With r²SCAN+D4, we obtain for Si2IBr (P3m1) a net spin moment of 0.00 Bohr magnetons per atom.
With r²SCAN+rVV10, we obtain for orthorhombic Zr-Pd-Bi compound Zr3Pd4Bi4 (Amm2) a net spin moment of 0.00 Bohr magnetons per atom.
With DFT-PBEsol, we obtain for Cs2NaRhF6 (Fm-3m) a net spin moment of 0.00 Bohr magnetons per atom.
With DFT-r2SCAN, we obtain for tetragonal thorium iron phosphide (ThFeP2) (P4/nmm) a net spin moment of 0.00 Bohr magnetons per atom.
With DFT-r2SCAN, we obtain for orthorhombic Na2C2O4 (Fddd) a net spin moment of 0.00 Bohr magnetons per atom.
With DFT-PBE, we obtain for Y2MgNi2 (Cmmm) a net spin moment of 0.00 Bohr magnetons per atom.
Calculations on hexagonal FeInO3 with r²SCAN+U yield a net spin moment of 0.00 Bohr magnetons per atom.
With r²SCAN+D3, we obtain for Nb2BS2 (R-3m) a net spin moment of 0.00 Bohr magnetons per atom.
Calculations on tetragonal strontium palladium copper arsenide (SrPdCuAs2) (I-4m2) with DFT-r2SCAN yield a net spin moment of 0.00 Bohr magnetons per atom.
With DFT-r2SCAN, we obtain for K2PbF6 (P31c) a net spin moment of 0.00 Bohr magnetons per atom.
Calculations on tetragonal iridium platinum beryllium boride (IrPtBeB2) (P4/nmm) with DFT-r2SCAN yield a net spin moment of 0.00 Bohr magnetons per atom.
Calculations on Mg2TaCu3P4 (P-42m) with DFT (LDA) yield a net spin moment of 0.00 Bohr magnetons per atom.
Calculations on cubic Y-Pt-Cu compound Y2PtCu (Fm-3m) with DFT-r2SCAN yield a net spin moment of 0.00 Bohr magnetons per atom.
Calculations on tetragonal lithium lead fluoride (Li2PbF4) (I422) with DFT-r2SCAN yield a net spin moment of 0.00 Bohr magnetons per atom.
With r²SCAN+rVV10, we obtain for Sr2Y5As5 (I4/mmm) a net spin moment of 0.07 Bohr magnetons per atom.
With r²SCAN+U, we obtain for trigonal sodium lithium cobalt fluoride (Na2LiCoF6) (P-31m) (remark: the magnetic order is undecided) a net spin moment of 0.00 Bohr magnetons per atom.